Simulation summary

At the DFT-PBEsol level, ZnO (wurtzite) (fully relaxed cell) (remark: not checked against measurements) shows a piezoelectrically stiffened longitudinal sound velocity along the c axis of 6.37 km s⁻¹.
At the PBEsol ΔSCF on r²SCAN+rVV10 geometries level, a surface Al atom (bonded to 6 Al, and to Cl of the adsorbate; 0.4 Å above the adsorbate-free surface's top heavy atom) beside reacted HCl (split into Cl (on Al) and H (on Al)) on pristine Al(111) (surface concentration Γ = 0.91 nm⁻²) (remark: its lab check passed, but had no case like this; other products may be lower) shows an Al 2p3/2 core-electron binding energy (CEBE) from EF on a scale anchored to one measured line of 73.00 eV and an Al 2p3/2 relative binding energy (substrate line set to zero) of 0.36 eV.
At the PBE0-D3(BJ) level, gaseous SbH2(OtBu) shows a Sb-H internuclear separation (center-ligand) of 1.722 Å, a Sb-O internuclear separation (center-ligand) of 1.959 Å, a partial charge on the central Sb from IAO population analysis of 0.72 e and a QTAIM atomic charge q(Sb) at the central atom of 1.32 e.
At the optB88-vdW//rev-vdW-DF2 level, the reaction cyclo[C(CH2CH3)(O)CHCHCHCH]* → (EtCp)* + O* on Ru(0001) (remark: not checked against measurements) shows a reaction energy at infinite separation of the adsorbed species of -1.44 eV.
According to HSE06 (relaxed in HSE06), one N atom replacing one O atom in amorphous In-Ga oxide (In:Ga atomic ratio 2:1) (O site with d(O–Ga) = 1.90 Å and d(O–In) = 2.14, 2.20, 2.43 Å in the defect-free cell) (remark: a learned potential made the glass; not checked against measurements, and a related check on crystals missed; the RPA puts such levels lower in energy; one site in one model) has a transition level (+1/-1) below Ec of 0.66 eV.
At the r²SCAN ΔSCF on r²SCAN+rVV10 geometries level, a C atom (in a molecule with no bond to the surface; bonded to 3 F and C) of intact adsorbed CF3COOH on α-cristobalite SiO2(101) with 4.9 Q³ silanols/nm² (surface concentration Γ = 0.61 nm⁻²) (remark: not checked against measurements) shows a C 1s binding energy shift relative to C bonded to 3 F and C in gas-phase CF3COOH of -0.50 eV, a C 1s chemical shift in the initial-state approximation, referenced to carbon bonded to 3 F and one C in the free CF3COOH molecule of 0.24 eV and a C 1s final-state shift vs. C with 3 F and one C as nearest neighbors in CF3COOH vapor of -0.74 eV.
According to r²SCAN+rVV10, one Co atom on a substrate-free 1H-MoSe2 single layer with an isolated Se vacancy in the upper atomic plane of Se (adsorbed from above) (remark: this method missed its lab check) has a Δz from the sheet mid-plane (positive upward) of 1.67 Å.
According to ωB97M-V//ωB97X-D3(BJ), the gas-phase dissociation InCl2(NHtBu)⁻ → InCl(NHtBu) + Cl⁻ (remark: not checked against measurements) has a dissociation energy at 0 K of 2.08 eV.